ScAlO3 (R32), +1.5% biaxial strain in the (10-10) plane, other dimensions held
functional: DFT-LDA
strain energy: 6.701 meV per atom
mean in-plane stress σ∥ (positive = tensile): 7.087 GPa

WSnS4 (Imma), -1% biaxial strain in the (001) plane
functional: MACE-MPA-0 (machine-learned potential)
strain energy: 1.316 meV per atom
mean in-plane stress σ∥ (positive = tensile): -0.989 GPa

WO3 (Cmcm), +0.8% biaxial strain in the (010) plane
functional: PET-OMAD-S (machine-learned potential)
strain energy: 1.791 meV per atom
mean in-plane stress σ∥ (positive = tensile): 2.550 GPa

AlBN2 (Pmc21), +2% uniaxial strain along [100]
functional: DFT-LDA
strain energy: 4.559 meV per atom
uniaxial tensile stress (negative in compression): 9.150 GPa

ordered In0.5Al0.5P (P-4m2), -1% biaxial strain in the (001) plane
functional: GFN1-xTB (tight binding)
strain energy: 1.198 meV per atom
mean in-plane stress σ∥ (positive = tensile): -0.819 GPa

ordered In0.5Al0.5Sb (I-42d), +1% biaxial strain in the (001) plane
functional: DFT (PBEsol)
strain energy: 1.330 meV per atom
mean in-plane stress σ∥ (positive = tensile): 0.666 GPa

PSe (P-3m1), +1.5% uniaxial strain along [11-20]
functional: PET-OMat-S+D3(BJ) (machine-learned potential)
strain energy: 0.742 meV per atom
uniaxial tensile stress (negative in compression): 0.863 GPa

Li4CuCoO4 (P2/m), +1% biaxial strain in the (001) plane, other dimensions held
functional: MACE-MPA-0 (machine-learned potential)
strain energy: 1.444 meV per atom
mean in-plane stress σ∥ (positive = tensile): 2.349 GPa